{"compound": "V3WMn4", "space_group": "Pmmm", "method": "DFT (PBEsol)", "density of states within about 0.4 eV of the Fermi level [states/eV per atom]": 0.764}
{"compound": "Zr6MnPb2", "space_group": "P-62m", "method": "r2SCAN meta-GGA", "elastic constant C33 [GPa]": 130.4, "elastic constant C44 [GPa]": 60.97, "Poisson's ratio (Hill average)": 0.401}
{"compound": "FeSi-type RuGe", "system": "Ti_Ru defect, sublattice concentration 1/16", "method": "r2SCAN meta-GGA", "lattice constant a [Å]": 4.861, "mean distance from the doped site to its 13 nearest neighbours [Å]": 2.778, "change in volume per atom [%]": 0.453}
{"compound": "Ti3WMo2B4", "space_group": "Amm2", "system": "neutral Mo_Ti defect (12-fold site), 30-site supercell", "method": "AM05", "density of states within about 0.4 eV of the Fermi level [states/eV per atom]": 0.356}